First-principles data

| crystal | symmetry | case | method | remark | result | experiment |
|---|---|---|---|---|---|---|
| Ti5In | Amm2 | (010) surface, 4.4 Å film | r2SCAN+D3(BJ) | - | vacuum work function 3.40 eV | - |
| Ba4LaRu3O12 | C2/m | iron replacing ruthenium (Fe_Ru) (site 1 of 2), 1 in 6 | r2SCAN+rVV10 | doubtful: it includes the strain energy of another functional's geometry | substitution energy E_sub -1.20 eV | - |
| Pt5Cu | C2/m | - | MEAM (force field) | - | cell volume per atom 14.6 Å3/atom | - |
| CsTl2NbTeSe3 | Cm | - | r²SCAN | - | cell volume per atom 36.2 Å3/atom | - |
| CdZn3Sn2O8 | R-3m | neutral antisite cadmium on the tin sublattice (Cd_Sn), 28-atom cell, from the pure elements | WC | doubtful: it includes the strain energy of another functional's geometry | ΔE_f 3.84 eV | - |
| NiHg4 | Im-3m | neutral nickel vacancy (V_Ni), 25-atom cell | HSE06 | - | D(E) averaged from about 0.4 eV below to about 0.4 eV above E_F 0.304 states/eV per atom | - |
| Ta3Mo | P4/nmm | (001) facet, 13.0 Å film | r²SCAN | - | mean nearest-neighbour distance 2.742 Å; extent of the slab's atomic coordinates along the surface normal 11.12 Å; shortest nearest-neighbor distance 2.674 Å | - |
| TiCo6Sn6 | P6/mmm | (10-11) surface, 8.0 Å film | PBEsol | doubtful | vacuum work function 4.54 eV | - |
| TiS | P63/mmc | tin replacing titanium (Sn_Ti), 1 in 18 | optB88-vdW | doubtful: it includes the strain energy of another functional's geometry | substitution energy E_sub 4.68 eV | - |
| Ta4N5 | I4/m | (100) facet, 13.6 Å film | EV93 | - | D(E) averaged from about 0.2 eV below to about 0.2 eV above E_F 0.297 states/eV per atom | - |
| ScAuSnS2Se | Cmcm | lead replacing gold (Pb_Au), 1 in 6 | r²SCAN | - | unit cell dimension a 3.859 Å; b-axis lattice constant 14.21 Å; c lattice constant 10.39 Å; mean distance between the dopant and its 2 nearest neighbours 2.692 Å; atomic volume change ΔΩ/Ω_0 0.919 % | - |
| C | P6/mmm | sheet, 2 layers | rMGGAC | doubtful: the k-points may have missed a band edge, or a crossing of bands | ionisation energy 4.49 eV | C (graphene, P6/mmm): ionisation energy = 4.6 eV (monolayer) |
| Cs2SiH6 | P-3m1 | (11-20) surface, 5.7 Å film | EV93 | - | ionisation energy 3.22 eV | - |
| A15 Nb3Si | Pm-3n | platinum replacing niobium (Pt_Nb), 1 in 24 | OFR2 | - | D(E) averaged from about 0.4 eV below to about 0.4 eV above E_F 0.879 states/eV per atom | - |
| Sn2HfF8 | - | sheet | HSE06 | - | unit cell dimension a 7.526 Å; b-axis lattice constant 9.780 Å; separation of the outermost nuclei along the surface normal 3.053 Å | - |
| Rb4PbBr6 | R-3c | selenium replacing bromine (Se_Br), 8.33% Se | BEEF-vdW | - | net spin magnetization integrated over the cell 0.999 Bohr magnetons; max. atomic spin moment m_s 0.320 Bohr magnetons | - |